Simulation summary

Si(110) slab with H atoms on the remaining surface sites, those unreacted Si-H bonds that were held in place (8 per cell) around the step Ge2H6(g) → GeH3* + GeH3* (at two bonded surface atoms (bare Si and bare Ge)), slab model with a cell area of 1.3 nm² by finite-field PBEsol (remark: not checked against measurements; the product may have lower forms; each bond is taken as a local mode) -> post-reaction IR intensity summed over their stretching modes, with the field perpendicular to the surface 39 km/mol
low-cristobalite SiO2(101) (single-silanol coverage: 4.9 nm⁻²), those unreacted O-H bonds that were held in place (4 per cell) around the step Ru(chd)(CO)3 → Ru(chd)(CO)2* + CO (chd = 1,3-cyclohexadiene), slab model with a cell area of 1.6 nm² by finite-field PBEsol (remark: not checked against measurements; each bond is taken as a local mode) -> ΣI_IR of their stretches (before the step, E ∥ surface normal) 24 km/mol